DFT (r2SCAN) predicts that substitutional S on the C site at the Si core of the Lomer edge dislocation in carborundum (space group F-43m, no. 216) (Burgers vector 1/2⟨110⟩, line along ⟨110⟩, glide plane (001), core structure: 5/7 ring, one defect per 12.3 Å of line) (remark: not checked against measurements; the crystal between the cell's cores is strongly sheared) has a Fermi level above the bulk VBM at which the defect at the core changes between charge states +2 and +1 of 1.43 eV.